{"formula": "Bi3As5Te6", "sg": "Pm", "xc": "HSE", "computed band gap [eV]": 0.00}
{"formula": "Mn₂Co₄SiGe", "sg": "P4/mmm", "xc": "MACE-MPA-0 (machine-learned potential)", "bulk elastic modulus [GPa]": 194}
{"formula": "half-Heusler NbIrGe", "sg": "F-43m", "xc": "GGA-PBEsol", "lowest optical phonon frequency at Γ (imaginary shown as negative) [cm-1]": 200.1, "n_e − n_o": 0.000}
{"formula": "MgCdO₂", "sg": "P4/mmm", "xc": "vdW-DF2", "elastic tensor component C33 [GPa]": 188.7, "elastic tensor component C44 [GPa]": 71.95, "Poisson's ratio from the Hill-averaged bulk and shear moduli": 0.289, "longitudinal sound speed in the polycrystalline material [km/s]": 6.094, "v_t (polycrystal) [km/s]": 3.318, "Θ_D (elastic) [K]": 473.8}
{"formula": "ZrRhPdAg", "sg": "Pmmm", "case": "on the lattice of ZrRhPdCu", "xc": "r²SCAN", "electronic density of states near the Fermi level (within about 0.2 eV) [states/eV per atom]": 0.191, "average Fermi velocity [10⁵ m/s]": 4.239, "VRH shear modulus G [GPa]": 105.5, "VRH Young's modulus [GPa]": 278.1, "Poisson's ratio from the Hill-averaged bulk and shear moduli": 0.318, "longitudinal sound speed in the polycrystalline material [km/s]": 5.933}
{"formula": "CaGaSbS", "sg": "R3m", "xc": "PET-OMat-S (machine-learned potential)", "VRH shear modulus G [GPa]": 10.52, "VRH Young's modulus [GPa]": 28.94, "elastic tensor component C11 [GPa]": 62.48, "elastic tensor component C12 [GPa]": 28.82, "elastic tensor component C13 [GPa]": 26.42, "elastic tensor component C33 [GPa]": 59.59}
{"formula": "In₂TiF₆", "sg": "P-3m1", "case": "+2.4% uniaxial strain along [1-100]", "xc": "HSE", "computed minimum direct energy gap [eV]": 3.972, "strain energy [meV per atom]": -0.533, "uniaxial normal stress (compression negative) [GPa]": -0.261}
{"formula": "InAl₄PSb₄", "sg": "I-4", "xc": "evGW0@r2SCAN", "computed band gap [eV]": 1.79}
{"formula": "Ta₂Co₃Al₃", "sg": "P4mm", "xc": "MACE-MPA-0 (machine-learned potential)", "elastic tensor component C44 [GPa]": 107.1, "Poisson's ratio from the Hill-averaged bulk and shear moduli": 0.283, "longitudinal sound speed in the polycrystalline material [km/s]": 5.410, "v_t (polycrystal) [km/s]": 2.975, "Θ_D (elastic) [K]": 410.7}
{"formula": "B₂S₂O₉", "sg": "C2", "case": "at 3 GPa", "xc": "MS1", "CBM effective mass [m₀]": 0.62}
{"formula": "Rb₂NaZnF₆", "sg": "Fm-3m", "xc": "GGA-PBEsol", "electronic density of states near the Fermi level (within about 0.2 eV) [states/eV per atom]": 0.855, "VRH shear modulus G [GPa]": 21.26, "VRH Young's modulus [GPa]": 54.76, "Poisson's ratio from the Hill-averaged bulk and shear moduli": 0.288, "longitudinal sound speed in the polycrystalline material [km/s]": 4.155, "v_t (polycrystal) [km/s]": 2.268}
{"formula": "In₂CuCrS₄", "sg": "Amm2", "xc": "HSEsol", "total magnetic moment per atom [μB per atom]": 0.62}
{"formula": "Hf₂Zr₂NbS₁₀", "sg": "P3m1", "case": "-0.5% biaxial strain in the (0001) plane", "xc": "HSE06+D3(BJ)", "electronic density of states near the Fermi level (within about 0.4 eV) [states/eV per atom]": 0.127}
{"formula": "Hf₂Ni₃CuAl₂", "sg": "P3m1", "xc": "GGA-PBEsol", "volume [Å^3/atom]": 14.2}
{"formula": "Y2Cr2C3", "sg": "C2/m", "case": "+2% biaxial strain in the (001) plane", "xc": "HSE", "electronic density of states near the Fermi level (within about 0.2 eV) [states/eV per atom]": 0.367, "strain energy [meV per atom]": 9.925, "mean in-plane stress σ_∥ (positive = tensile) [GPa]": 5.889}
{"formula": "W₂SSe₃", "sg": "P3m1", "xc": "RPA@r2SCAN", "heat of formation [eV/atom]": -0.72}
{"formula": "Mg₂GaSbN₄", "sg": "Pmc2₁", "xc": "PET-MAD-S 1.6 (machine-learned potential)", "VRH shear modulus G [GPa]": 71.40, "VRH Young's modulus [GPa]": 181.5, "highest Γ-point phonon frequency of the simulation cell [cm-1]": 725.4, "energy relative to the Pmn21 ordering [meV per atom]": 58.45, "Poisson's ratio from the Hill-averaged bulk and shear moduli": 0.271, "longitudinal sound speed in the polycrystalline material [km/s]": 6.945}
{"formula": "CdHgZn2Te4", "sg": "Aem2", "case": "Cm order with 62% unlike pairs", "xc": "GGA-PBEsol", "CBM effective mass [m₀]": 0.04}
{"formula": "CdIn3Ir4Rh4Al4", "sg": "P-43m", "xc": "SOGGA", "volume [Å^3/atom]": 14.8}
{"formula": "PbGe₃Si₁₄C₂", "sg": "Pm", "xc": "r²SCAN", "volume [Å^3/atom]": 19.4}
{"formula": "Hg₄ZnSeTe₄", "sg": "R3m", "case": "+0.5% uniaxial strain along [0001]", "xc": "GAM", "uniaxial normal stress (compression negative) [GPa]": 0.227}
{"formula": "C₄H₄Cl₂HgN₂", "sg": "C2/c", "xc": "rVV10", "computed band gap [eV]": 2.15}
{"formula": "In₄S₄TeSe", "sg": "Cm", "xc": "SCAN+rVV10", "remark": "doubtful: it includes the strain energy of another functional's geometry", "heat of formation [eV/atom]": -0.60}
{"formula": "Ruddlesden-Popper Ba₂SnO₄", "case": "+1% uniaxial strain along [110]", "xc": "HSE", "mean transverse strain ε_trans [%]": -0.216}
{"formula": "Ca₄Co₃Ir₃Pb₂", "sg": "R-3m", "case": "+3% biaxial strain in the (0001) plane", "xc": "TASK", "computed band gap [eV]": 0.00}
{"formula": "CClAs", "sg": "I4mm", "xc": "r2SCAN+D3(BJ)", "heat of formation [eV/atom]": 0.86}
{"formula": "TaNb₃S₈", "sg": "Imm2", "case": "at 4.5 GPa", "xc": "r2SCAN+D3(BJ)", "cell length a [Å]": 3.283, "cell length b [Å]": 22.68, "lattice parameter c [Å]": 5.699, "ρ [g/cm3]": 5.603, "mean distance to the closest neighbouring atom [Å]": 2.446, "shortest S–neighbor distance in the first coordination shell [Å]": 2.430}
{"formula": "Cd₂IrO₄", "sg": "P2/m", "case": "on the lattice of Mn2IrO4", "xc": "GGA-PBEsol", "total magnetic moment per atom [μB per atom]": 0.11}
{"formula": "Mg₄ZnGa", "sg": "P4/mmm", "case": "+1.5% uniaxial strain along [100]", "xc": "r²SCAN", "electronic density of states near the Fermi level (within about 0.2 eV) [states/eV per atom]": 0.334, "strain energy [meV per atom]": 0.875, "uniaxial normal stress (compression negative) [GPa]": 0.869}
{"formula": "L12 TiCo₃", "case": "+3% biaxial strain in the (110) plane, other dimensions held", "xc": "LDA", "remark": "doubtful", "strain energy [meV per atom]": 33.87, "mean in-plane stress σ_∥ (positive = tensile) [GPa]": 15.81}
{"formula": "CoSn", "sg": "C2/m", "xc": "SG4", "volume [Å^3/atom]": 15.8}
{"formula": "Pd₄AuCuSn₄", "sg": "Pm", "xc": "LDA", "remark": "doubtful: it includes the strain energy of another functional's geometry", "heat of formation [eV/atom]": -0.37}